DFT results

## tetragonal KAlSe<sub>2</sub> in I4/mcm, no. 140
HSE06 results
formation energy per atom: -1.3 eV/atom

## monoclinic W<sub>2</sub>Re in C2/m, no. 12
r²SCAN results
density ρ: 19.71 g/cm^3
energy relative to competing phases: 69 meV per atom
cohesive energy per atom: 7.76 eV/atom
density of states at the Fermi level: 0.51 per eV per atom

## tetragonal Cs<sub>2</sub>K<sub>2</sub>Mg<sub>3</sub>F<sub>10</sub> in I4/mmm, no. 139
HSE06 results
computed electronic band gap: 8.8 eV

## triclinic CuFe<sub>6</sub>Cr<sub>2</sub>Te<sub>6</sub> in P-1, no. 2
r²SCAN results
V/N: 20 Å³/atom

## hexagonal NaHf<sub>3</sub>N<sub>4</sub> in P6<sub>3</sub>mc, no. 186
r²SCAN results
density ρ: 10.34 g/cm^3
energy relative to competing phases: 8 meV per atom
cohesive energy per atom: 6.63 eV/atom
density of states at the Fermi level: 0.05 per eV per atom

## MgGa2O4 in Pnma
r²SCAN results
net magnetic moment μ: 0.0 μ_B/atom

## monoclinic LiCuAl<sub>2</sub>S<sub>4</sub> in Pc, no. 7
r²SCAN, without spin-orbit coupling, over all directions results
m<sub>e</sub>*: 0.30 m₀

## rhombohedral CaHf<sub>8</sub>O<sub>17</sub> (2-1-13) surface in R3, no. 146
r²SCAN results
specific surface energy: 1.1 J m⁻²